DFT results

| formula | case | functional | remark | result |
|---|---|---|---|---|
| P substituting for Al at the metastable form of the coincidence interface of RuAl(110) with O-terminated α-quartz SiO2(0001) | one solute atom per 1.26 nm², matched at 10:6 surface cells, rotated by 0°, SiO2 strained by 1.1% and -1% | DFT (r2SCAN) | not checked against measurements; an idealized interface, with no sites tried inside the SiO2; the partner has distorted; the clean interface may be only metastable; may not be fully relaxed; the host has moments that may be an artifact; the interface was relaxed in a higher electronic state; the conductor would break within itself first; the fracture surfaces are metastable; the bare oxygen-rich face may have a lower form | free-surface segregation energy from a substitutional site in bulk RuAl (negative if bound) (solute on the RuAl fracture surface) -0.81 eV |
| Ru substituting for Al at the coincidence interface of RuAl(110) with Si-terminated 3C-SiC(111) | one antisite atom per 1.64 nm², matched at 13:20 surface cells, rotated by 16.1°, SiC strained by 0.8% and -1.3% | DFT (r2SCAN) | not checked against measurements; an idealized interface, with no sites tried inside the SiC; the host has moments that may be an artifact; includes a transfer of charge that parted faces wouldn't have | free-surface segregation energy from a substitutional site in bulk RuAl (negative if bound) (antisite atom on the SiC fracture surface) 1.76 eV |